Simulation summary

With r²SCAN, we obtain for monoclinic BaYMnS4 in P2_1/m an electronic DOS in a window of about ±0.4 eV centered on the Fermi energy of 0.233 states/eV per atom, a spin polarization near E_F of 99.65 % and a largest single-site spin moment (m_max) of 3.537 μ_B.
Calculations on a W-for-Cu substitution (W_{Cu}) in tetragonal copper aluminum telluride in I-42d (1 in every 8 substituted) with HLE17 yield a total spin moment per cell of 1.004 μ_B and a largest single-site spin moment (m_max) of 0.558 μ_B.